DFT results

Compound  Space group  Case  Functional  Remark  Isotropic hyperfine coupling constant of ¹⁷⁷Hf [MHz]  Axial hyperfine constant b of hafnium-177 with A∥ = a + 2b [MHz]
monoclinic HfO2  P21/c  interstitial Cu, charge 0, spin 1/2, about C1 symmetry, nucleus: Hf with 7 O at 2.08 to 2.26 Å and 1 Cu at 2.70 Å, 2.7 Å from the atom with the most spin  PBEsol on HSE06 geometries  hardly checked against measurements for such a metal; this charge is never the stable one; the orbital term is left out, and may be large; the isotropic part lacks core polarization  -1.01  3.47